First-principles data

N occupying the Si site at the SiO₂/Si(001) boundary, rough model (0.84×10¹⁴ cm⁻²) was studied in r²SCAN (remark: another sort of site lies lower; an idealized interface; this method failed its lab check), where its potential step from the dopant (rise of SiO2's bands against Si's) equals -0.03 eV.
a cubic TiW(110) [bcc (110)]/tetragonal BaSrTi₂O₆(100) [perovskite (110)] stack was studied in r2SCAN+rVV10 (remark: this method failed a lab check: work of separation), where its work of separation equals 2.37 J/m².
Within HSE06, cubic AlAs(111)A on top of cubic GaP(111)B, lattice match 3 (remark: not checked against measurements) is found to have a valence offset (film less substrate) of 0.11 eV and a conduction offset (film less substrate) of -0.13 eV.
In0.125Al0.875N/Al0.4375Ga0.5625N on AlN(0001) was studied in HSE06+SOC, where its electron barrier from the first layer into the second equals -0.054 eV, its theoretical first layer's gap equals 4.462 eV and its theoretical second layer's gap equals 4.265 eV.
Within r2SCAN+rVV10 with HSE06 band edges, cubic YB₆(110)/tetragonal CaO₂(001) (remark: this method failed a lab check: a barrier's change between two metals on one substrate) is found to have an electron barrier of 3.13 eV and a hole barrier of 1.98 eV.
a tetragonal TaTe₄(110)/cubic Mg₂Sn(110) stack was studied in r2SCAN+rVV10, where its shortest distance across equals 2.79 Å and its interface dipole equals -0.21 eV.
a K₀.₅Ag₀.₅Ta₀.₇₅Nb₀.₂₅O₃/BaₓPb₁₋ₓTiO₃ (x = 0.5) heterostructure grown on SrTiO₃(001) was studied in a dielectric-dependent hybrid+SOC (remark: this method failed a lab check: barrier for electrons), where its electron barrier from the first layer into the second equals 0.037 eV.
a MgS/ZnₓCd₁₋ₓS (x = 0.5) heterostructure grown on Zn₀.₆₈₇₅Mg₀.₃₁₂₅Se(001) was studied in HSE06+SOC, where its electron barrier from the first layer into the second equals -1.033 eV, its hole barrier from the first layer into the second equals -0.932 eV, its theoretical first layer's gap equals 4.432 eV and its theoretical second layer's gap equals 2.466 eV.